Calculated properties

Within RPBE//rev-vdW-DF2, an adlayer of CH3C on Mo(110) (1.12 nm² cell) is found to have an integral formation energy per adsorbate at 0.9 nm⁻², CH₄(g)/H₂(g) references of 1.35 eV, an integral formation energy per adsorbate at 1.8 nm⁻², CH₄(g)/H₂(g) references of 1.33 eV, an integral formation energy per adsorbate at 3.6 nm⁻², CH₄(g)/H₂(g) references of 1.32 eV, an integral formation energy per adsorbate at 5.3 nm⁻², CH₄(g)/H₂(g) references of 1.52 eV, an integral formation energy per adsorbate at 7.1 nm⁻², CH₄(g)/H₂(g) references of 1.65 eV and an integral formation energy per adsorbate at 8.0 nm⁻², CH₄(g)/H₂(g) references of 1.84 eV.

Within ωB97M-V//ωB97X-D3(BJ), the gas-phase dissociative ionization e⁻ + AsCl2(NEt2) → AsCl(NEt2) + Cl⁺ + 2 e⁻ (remark: not checked against measurements) is found to have a thermochemical threshold at 0 K of 16.30 eV.

Within HSE06 on r²SCAN geometries, an O atom (bonded to 3 Ga; 3.21 Å from the defect) at interstitial H (charge +1; as a hydroxyl; nearest metals Ga at 2.3 Å, Ga at 2.4 Å, Ga at 2.5 Å, Ga at 2.7 Å and Ga at 3.1 Å) in amorphous form of Ga₂O₃ (remark: such values missed their lab check; a learned potential made the glass) is found to have a ¹⁷O C_Q of 5.92 MHz.

Within r²SCAN+rVV10, wurtzite Ga0.75Sc0.25N with Al on 33.3% of the cation sites (stress-free, one quasi-random Ga20Al16Sc12N48 cell) (remark: not checked against measurements) is found to have a c-axis longitudinal speed of sound under open-circuit conditions of 8.08 km/s.

Within HSE06, Li replacing Zn (LiZn) in InGaZnO₄ (P2/m, no. 10) (Ga and Zn ordered in rows, charge 0, spin 1/2, about C1 symmetry, nucleus: Zn with 4 O at 1.97 to 2.03 Å, 2.03 Å from the atom with the most spin) is found to have a ⁶⁷Zn quadrupolar coupling constant C_Q of 13.4 MHz, a quadrupolar asymmetry parameter η_Q of 0.41, a Voronoi spin population of the atom of -0.001 electrons, a site-projected net spin of s character (PAW sphere) of -0.004 electrons, a site-projected net spin of p character (PAW sphere) of -0.005 electrons and an integrated d spin density inside the atomic PAW sphere of 0.007 electrons.

a-In-Ga-O (In:Ga = 1:2) containing an O_i defect (at a site where it rests at charge 0 as a peroxide ion, with O bonded to Ga at 2.01 Å, Ga at 2.10 Å, In at 2.45 Å, and O bonded to Ga at 1.94 Å, In at 2.33 Å) was studied in r2SCAN (remark: a learned potential made the glass; not checked against measurements, and a related check on crystals missed; one site in one model), where its (2-/0) transition level above the valence band equals 0.88 eV.

Within PBEsol on r²SCAN+rVV10 geometries, a free-standing (001) film of 6 cation layers cut from non-polar orthorhombic (Pbcn) HfO2 (indexed on a 4.9 × 5.7 × 5.2 Å cell, with 2 H2O taken up on each face per 28 Å² cell) (remark: not checked against measurements; sensitive to the arrangement of H) is found to have a magnitude of the vacuum-level offset between the two faces of 0.00 eV.

Within PBEsol on r²SCAN+rVV10 geometries, a free-standing (100) film of 6 cation layers cut from monoclinic (P21/c) Hf0.5Zr0.5O2 (Hf and Zr in alternate planes, with 2 H2O taken up on each face per 27 Å² cell) (remark: the same calculation in r2SCAN+rVV10 missed its lab check) is found to have a surface energy γ (mean of both faces, relative to the crystal and free H2O at 0 K) of -0.25 J/m² and a ΔE_ads per H₂O vs. the bare slab (exothermic if negative) of -1.665 eV.